{"compound": "La₂ScInO₆", "space_group": "#14", "method": "hybrid DFT (HSE06)", "shortest La–neighbor distance in the first coordination shell [angstrom]": 2.376, "maximum first-shell bond length around lanthanum [angstrom]": 2.969}